near-interface Si dangling bond with two Si and one Ge back-bonds in the HfO2/SiO2/Si-strained Si0.5Ge0.5(001) stack, 0.5 Å into the Si0.5Ge0.5 from interface 1, the upper (001) face of Si0.5Ge0.5 against SiO2, total charge 0, reaction: Si-H → bare Si + H in a nearby bond by HSE06 + transition-state theory with a kT/h prefactor (remark: one path at one site in one model; the products have a lower arrangement; this method missed its lab check) => log10 of the zero-point-corrected reverse rate per second (at 125 °C) 5.3, log10 of the zero-point-corrected reverse rate per second (at 400 °C) 8.7
near-interface Si dangling bond with two O and one Si back-bonds at SiO2 on Si(110), 1.4 Å into the amorphous SiO2 from interface 1, total charge 0, reaction: Si-H + NH3 → Si-NH2 + H2 by r2SCAN + transition-state theory with a kT/h prefactor (remark: one path at one site in one model; an end point may not be fully relaxed; more than one step, with one saddle converged; not checked against measurements) => log10 of the zero-point-corrected reverse rate per second (at 125 °C) -14.0, log10 of the zero-point-corrected reverse rate per second (at 400 °C) -2.7
trivalent silicon center bonded to one Si and two O atoms near the interface in SiO2-covered Si0.75Ge0.25(110) strained to match Si, 1.4 Å into the amorphous SiO2 from interface 1, total charge 0, reaction: Si• + H2S → Si-SH + H by LC-ωPBE + transition-state theory with a kT/h prefactor (remark: one path at one site in one model; the bonds that change differ from those named; the released atom ends up bonded, not free; an end point may not be fully relaxed; more than one step, with one saddle converged; not checked against measurements) => log10 of the zero-point-corrected reverse rate per second (at 125 °C) -7.8, log10 of the zero-point-corrected reverse rate per second (at 400 °C) 0.9
O vacancy near the interface of HfO2 on SiO2 on Si(110), 0.5 Å into the amorphous SiO2 from interface 1, the upper (110) face of Si against SiO2, total charge 0, reaction: Si-Si + HF → Si-F + H-Si by r2SCAN + transition-state theory with a kT/h prefactor (remark: one path at one site in one model; not checked against measurements) => log10 of the zero-point-corrected reverse rate per second (at 125 °C) -18.6, log10 of the zero-point-corrected reverse rate per second (at 400 °C) -5.5